r2SCAN run on amorphous In-Ga-Zn-O (In:Ga:Zn = 10:1:1), In atom (bonded to 4 O; 3.13 Å from the defect) at interstitial H (charge -1; as H on metal; nearest metals In at 1.8 Å, In at 2.7 Å, In at 2.7 Å, In at 3.1 Å and In at 3.1 Å) (remark: not checked against measurements; a learned potential made the glass; usually not the lowest form at this charge; without the cell's charged background, about 0.2 eV higher per unit of positive charge; with the core hole its sign may differ) finished: initial-state In 1s binding-energy shift (relative to its element's mean in the defect-free film) = 0.18 eV, initial-state In 1s binding-energy shift (relative to the same atom without the defect) = -0.21 eV
HSE06-D3(BJ)//r2SCAN+rVV10 run on (100)-oriented Si0.5Ge0.5 with a 2×1 surface whose dimer atoms each carry one H, etch step (*Ge)(*GeH)(*Si)SiF + HF(g) → (*GeH)(*Si)SiF2 + *GeH (HF breaking the Si-Ge back bond), at the Si that starts bonded to F at 1.61, Si at 2.36, Ge at 2.39 and Ge at 2.46 Å, whose 2.39 Å bond breaks, 1.22 nm² cell (remark: r2SCAN+rVV10 missed its lab check on barriers; one random arrangement of the alloy) finished: activation barrier (from the adsorbed state) = 1.62 eV, transition-state energy (relative to the separated reactants) = 1.28 eV, reverse barrier = 1.78 eV
harmonic transition-state theory on RPBE//rev-vdW-DF2 run on the reaction cyclo[C(CHCH3)CHCHCHCH]* → cyclo[C(CHCH3)CCHCHCH]* + H* on Si-terminated NiSi2(111) finished: log10 of the forward rate constant in s⁻¹ (200 °C) = -3.4, log10 of the forward rate constant in s⁻¹ (300 °C) = -0.5, log10 of the forward rate constant in s⁻¹ (400 °C) = 1.5, log10 of the backward rate constant in s⁻¹ (300 °C, per site at unit coverages) = 4.3, log10 of the reaction probability per collision from the gas (300 °C) = -12.3
HSE06 run on ZrO2:(Ba,Nb) in the polar Pca2₁ phase, on 3.12% and 6.25% of cation sites respectively, stress-free, one quasi-random Zr29Nb2BaO64 cell, single domain, axis 1 the long one and 3 along the polarization as counted from fluorite (remark: not checked against measurements) finished: piezoelectric constant d33 = -2.1 pm/V, piezoelectric constant d31 = -8.4 pm/V, piezoelectric constant d32 = -2.4 pm/V, piezoelectric constant d15 = -4.4 pm/V, piezoelectric constant d24 = 9.6 pm/V, piezoelectric constant d33,f of a clamped film (along c) = -4.73 pm/V
LAK on r2SCAN geometries run on H-substituted SnO2 (P42/mnm, 1.56% of the O sublattice, dopant concentration 8.6×10²⁰ cm⁻³), periodic array of neutral dopants, at the undoped r2SCAN lattice, no spin-orbit coupling (remark: the same calculation in HSE06 missed its lab check; the Fermi level is uncertain) finished: Fermi level above the valence band edge = 3.264 eV, rise of the absorption edge = 1.236 eV
transition-state theory on optB88-vdW//r2SCAN+rVV10 run on methylated amorphous SiO2 with 2.8 × 10¹⁴ Si-CH3/cm² and 1.4 × 10¹⁴ OH/cm² (SiOCH model), reaction OH* + BuNH2 → C4H10N* + H2O (BuNH2 = butylamine), 1.45 nm² cell, gas at 10 Pa (remark: r2SCAN+rVV10 missed its lab check on sticking probabilities; one patch of a glass that a learned potential made; the slab may have a lower form) finished: log10 of the net rate per site in s⁻¹, ignoring competing reactions (150 °C) = -5.4, log10 of the net rate per site in s⁻¹, ignoring competing reactions (250 °C) = -4.3, log10 of the net rate per site in s⁻¹, ignoring competing reactions (350 °C) = -3.8, log10 of the net rate per site in s⁻¹, ignoring competing reactions (450 °C) = -3.4
B3LYP-D4/C-PCM run on third transition state in the aqueous cleavage of the Ge-N bond of Ge(OH)3-NHGeH3 (a cluster model of germanium oxynitride) by OH⁻, 3 further explicit waters, etchant at 1 mol/L, associative path; at this point: H transfer finished: Ge-N distance (bond to the leaving group) = 2.107 Å, magnitude of the imaginary frequency = 863 cm-1
PBEsol run on cubic Mo (molybdenum) [Im-3m], copper replacing molybdenum at the pure edge (1/2)⟨111⟩ dislocation, Burgers vector 1/2⟨111⟩, line along ⟨112⟩, glide plane (110), one defect per 7.7 Å of line finished: distance from Cu to its nearest atom (at the core) = 2.45 Å, Löwdin charge of Cu (at the core) = 0.62 e, distance of its best site from the core's centre = 0.7 Å, excess Voronoi volume of its best site in the clean core = -3.3 %